Simulation summary

We ran r2SCAN meta-GGA on a Ga atom (bonded to 4 O; 2.43 Å from the defect) at an O vacancy holding two H (charge +2; as one H on metal and a hydroxyl; the missing O was bonded to 1 In, 2 Ga and 1 Zn; nearest metals Ga at 1.8 Å, Ga at 2.3 Å, In at 2.4 Å, Zn at 2.8 Å and Ga at 3.4 Å) in amorphous InGaZnO_x (In/Ga/Zn molar ratio 2/3/1) (remark: such values missed their lab check; a learned potential made the glass) and found that its quadrupole interaction constant C_Q of the ⁷¹Ga nucleus is 15.8 MHz and its asymmetry parameter η of the electric field gradient tensor is 0.64.
When a Ga atom (bonded to 4 O at 1.81 to 1.86 Å) in amorphous InGaZnO_x (In/Ga/Zn molar ratio 2/1/1) (quenched structure 8, no defects) is calculated with HSE06 on r2SCAN geometries (remark: such values missed their lab check; a learned potential made the glass), the quadrupole interaction constant C_Q of the ⁷¹Ga nucleus is 20.5 MHz.
When a Ga atom (bonded to 4 O at 1.84 to 1.92 Å) in In-Ga-O in the amorphous phase (In:Ga at. ratio 1:1) (quenched structure 6, no defects) is calculated with r2SCAN meta-GGA (remark: such values missed their lab check; a learned potential made the glass), the quadrupole interaction constant C_Q of the ⁷¹Ga nucleus is -13.4 MHz and the asymmetry parameter η of the electric field gradient tensor is 0.82.
When a Ga atom (with a share of the trapped electrons; neighbours O at 1.86, 1.93 and 2.14 Å; nearest metal Zn at 2.33 Å; 1.82 Å from the defect) at an O vacancy holding one H (charge -1; as H on metal; the missing O was bonded to 1 In, 1 Ga and 2 Zn; nearest metals Ga at 1.8 Å, Zn at 1.8 Å, In at 2.4 Å, Zn at 2.4 Å and Ga at 2.6 Å) in amorphous In-Ga-Zn oxide (In:Ga:Zn = 3:2:1) is calculated with HSE06 on r2SCAN geometries (remark: such values missed their lab check; a learned potential made the glass; it may ionize in a larger cell; metals trap two of the electrons, and in HSE06 such forms are almost never as stable as charge +1; the sign means little, as η is near 1), the quadrupole interaction constant C_Q of the ⁷¹Ga nucleus is 36.2 MHz and the asymmetry parameter η of the electric field gradient tensor is 0.89.
When a Ga atom (bonded to 4 O at 1.85 to 1.87 Å) in amorphous In-Ga-Zn oxide (In:Ga:Zn = 1:3:2) (defect-free, quenched sample 8) is calculated with r2SCAN meta-GGA (remark: such values missed their lab check; a learned potential made the glass), the quadrupole interaction constant C_Q of the ⁷¹Ga nucleus is -10.7 MHz and the asymmetry parameter η of the electric field gradient tensor is 0.65.
When a Ga atom (neighbours O at 1.89, 1.90 and 1.92 Å; H at 1.54 Å; nearest metal Ga at 3.10 Å; 1.54 Å from the defect) at interstitial H (charge -1; as H on metal; nearest metals Ga at 1.5 Å, In at 2.5 Å, Ga at 2.8 Å, Ga at 2.9 Å and Ga at 3.2 Å) in amorphous In-Ga oxide (In:Ga = 1:5) is calculated with r2SCAN meta-GGA (remark: such values missed their lab check; a learned potential made the glass; usually not the lowest form at this charge; the sign means little, as η is near 1), the quadrupole interaction constant C_Q of the ⁷¹Ga nucleus is 35.1 MHz and the asymmetry parameter η of the electric field gradient tensor is 0.89.
When a Ga atom (bonded to 5 O; 3.96 Å from the defect) at an O vacancy (charge 0; the missing O was bonded to 3 Ga; nearest metals Ga at 1.2 Å, Ga at 1.7 Å, Ga at 2.6 Å, Ga at 3.1 Å and Ga at 3.1 Å) in Ga-Zn-O in the amorphous phase (Ga:Zn at. ratio 5:1) is calculated with HSE06 on r2SCAN geometries (remark: such values missed their lab check; a learned potential made the glass; includes a lasting rearrangement of the glass), the quadrupole interaction constant C_Q of the ⁷¹Ga nucleus is -19.3 MHz.
We ran HSE06 on r2SCAN geometries on a Ga atom (bonded to 5 O at 1.88 to 2.04 Å) in amorphous In-Ga-Zn oxide (In:Ga:Zn = 1:2:1) (defect-free, quenched sample 7) (remark: such values missed their lab check; a learned potential made the glass; the sign means little, as η is near 1) and found that its quadrupole interaction constant C_Q of the ⁷¹Ga nucleus is 8.7 MHz.
When a Ga atom (bonded to 4 O at 1.78 to 1.89 Å) in Ga₂O₃ with an amorphous structure (quenched structure 5, no defects) is calculated with HSE06 on r2SCAN geometries (remark: such values missed their lab check; a learned potential made the glass), the quadrupole interaction constant C_Q of the ⁷¹Ga nucleus is -23.0 MHz.
We ran HSE06 on r2SCAN geometries on a Ga atom (bonded to 4 O; 2.67 Å from the defect) at interstitial H (charge -1; as H on metal; nearest metals Zn at 1.6 Å, Zn at 1.7 Å, Ga at 2.7 Å, Zn at 3.0 Å and Ga at 3.5 Å) in Ga-Zn-O in the amorphous phase (Ga:Zn at. ratio 1:2) (remark: such values missed their lab check; a learned potential made the glass; usually not the lowest form at this charge; includes a lasting rearrangement of the glass) and found that its quadrupole interaction constant C_Q of the ⁷¹Ga nucleus is 19.7 MHz.
We ran LAK on r2SCAN geometries on a Ga atom (neighbours O at 1.83, 1.85 and 1.90 Å; H at 1.58 Å; nearest metal Ga at 3.01 Å; 1.58 Å from the defect) at an O vacancy holding two H (charge 0; as two H on metals; the missing O was bonded to 2 In and 2 Ga; nearest metals Ga at 2.0 Å, Ga at 2.0 Å, In at 2.6 Å, In at 2.6 Å and Ga at 3.5 Å) in amorphous In-Ga oxide (In:Ga = 2:1) (remark: such values missed their lab check; a learned potential made the glass) and found that its quadrupole interaction constant C_Q of the ⁷¹Ga nucleus is 11.7 MHz and its asymmetry parameter η of the electric field gradient tensor is 0.76.
When a Ga atom (bonded to 4 O; to 5 O without the defect; 2.26 Å from the defect) at an O vacancy (charge +2; the missing O was bonded to 1 In, 1 Ga and 2 Zn; nearest metals Zn at 1.5 Å, Ga at 2.3 Å, In at 2.4 Å, Ga at 3.2 Å and Zn at 3.3 Å) in amorphous InGaZnO4 of low density (5.53 g/cm³) is calculated with r2SCAN meta-GGA (remark: such values missed their lab check; a learned potential made the glass; the sign means little, as η is near 1), the quadrupole interaction constant C_Q of the ⁷¹Ga nucleus is -13.9 MHz and the asymmetry parameter η of the electric field gradient tensor is 0.90.
We ran LAK on r2SCAN geometries on a Ga atom (bonded to 5 O; 3.78 Å from the defect) at an O vacancy holding one H (charge -1; as H on metal; the missing O was bonded to 1 In, 1 Ga and 1 Zn; nearest metals Ga at 1.7 Å, In at 2.0 Å, Zn at 2.2 Å, Ga at 3.2 Å and Ga at 3.7 Å) in amorphous InGaZnO_x (In/Ga/Zn molar ratio 1/4/1) (remark: such values missed their lab check; a learned potential made the glass; metals trap two of the electrons, and in HSE06 such forms are almost never as stable as charge +1) and found that its quadrupole interaction constant C_Q of the ⁷¹Ga nucleus is 10.8 MHz.
We ran r2SCAN meta-GGA on a Ga atom (bonded to 4 O; 3.41 Å from the defect) at interstitial H (charge -1; as H on metal; nearest metals Ga at 1.5 Å, Ga at 3.3 Å, Zn at 3.3 Å, Ga at 3.3 Å and Ga at 3.4 Å) in Ga-Zn-O in the amorphous phase (Ga:Zn at. ratio 2:1) (remark: such values missed their lab check; a learned potential made the glass; usually not the lowest form at this charge; includes a lasting rearrangement of the glass; the sign means little, as η is near 1) and found that its quadrupole interaction constant C_Q of the ⁷¹Ga nucleus is -21.4 MHz and its asymmetry parameter η of the electric field gradient tensor is 0.90.
When a Ga atom (bonded to 4 O; 3.03 Å from the defect) at an O vacancy (charge 0; the missing O was bonded to 2 In and 1 Zn; nearest metals Zn at 1.3 Å, In at 2.1 Å, In at 2.2 Å, Ga at 2.9 Å and Ga at 3.0 Å) in amorphous InGaZnO_x (In/Ga/Zn molar ratio 2/1/3) is calculated with LAK on r2SCAN geometries (remark: such values missed their lab check; a learned potential made the glass; the sign means little, as η is near 1), the quadrupole interaction constant C_Q of the ⁷¹Ga nucleus is 9.6 MHz.
When a Ga atom (bonded to 4 O; 3.41 Å from the defect) at an O vacancy holding one H (charge +1; as H on metal; the missing O was bonded to 1 In and 2 Zn; nearest metals Zn at 1.9 Å, Zn at 1.9 Å, In at 2.8 Å, Ga at 3.2 Å and Ga at 3.4 Å) in amorphous InGaZnO_x (In/Ga/Zn molar ratio 1/1/2) is calculated with LAK on r2SCAN geometries (remark: such values missed their lab check; a learned potential made the glass), the quadrupole interaction constant C_Q of the ⁷¹Ga nucleus is -8.8 MHz.
We ran r2SCAN meta-GGA on a Ga atom (bonded to 4 O at 1.84 to 1.88 Å) in amorphous In-Ga-Zn oxide (In:Ga:Zn = 1:3:6) (defect-free, quenched sample 6) (remark: such values missed their lab check; a learned potential made the glass; the sign means little, as η is near 1) and found that its quadrupole interaction constant C_Q of the ⁷¹Ga nucleus is 13.9 MHz and its asymmetry parameter η of the electric field gradient tensor is 0.95.
When a Ga atom (bonded to 5 O at 1.83 to 2.22 Å) in amorphous Ga-Zn oxide (Ga:Zn = 1:1) (defect-free, quenched sample 7) is calculated with r2SCAN meta-GGA (remark: such values missed their lab check; a learned potential made the glass), the quadrupole interaction constant C_Q of the ⁷¹Ga nucleus is 22.9 MHz and the asymmetry parameter η of the electric field gradient tensor is 0.31.
We ran LAK on r2SCAN geometries on a Ga atom (neighbours O at 1.88, 1.96, 1.96 and 2.01 Å; H at 1.66 Å; nearest metal In at 2.95 Å; 1.66 Å from the defect) at an O vacancy with one H 2.8 Å away (charge -1; as H on metal; the missing O was bonded to 3 In and 1 Ga; the metals nearest to the vacant site are Ga at 1.4 Å, In at 2.0 Å, In at 2.5 Å, In at 3.6 Å and Ga at 3.9 Å) in amorphous InGaZnO_x (In/Ga/Zn molar ratio 3/1/1) (remark: such values missed their lab check; a learned potential made the glass; metals trap two of the electrons, and in HSE06 such forms are almost never as stable as charge +1) and found that its quadrupole interaction constant C_Q of the ⁷¹Ga nucleus is 14.3 MHz and its asymmetry parameter η of the electric field gradient tensor is 0.29.
When a Ga atom (bonded to 4 O at 1.80 to 1.86 Å) in amorphous InGaZnO_x (In/Ga/Zn molar ratio 2/1/2) (quenched structure 6, no defects) is calculated with HSE06 on r2SCAN geometries (remark: such values missed their lab check; a learned potential made the glass), the quadrupole interaction constant C_Q of the ⁷¹Ga nucleus is -16.7 MHz.
When a Ga atom (bonded to 4 O; to 5 O without the defect; 2.29 Å from the defect) at an O vacancy (charge +2; the missing O was bonded to 2 In and 2 Ga; nearest metals Ga at 2.2 Å, Ga at 2.3 Å, In at 2.3 Å, In at 2.4 Å and Ga at 3.6 Å) in In-Ga-O in the amorphous phase (In:Ga at. ratio 3:1) is calculated with LAK on r2SCAN geometries (remark: such values missed their lab check; a learned potential made the glass), the quadrupole interaction constant C_Q of the ⁷¹Ga nucleus is 21.9 MHz.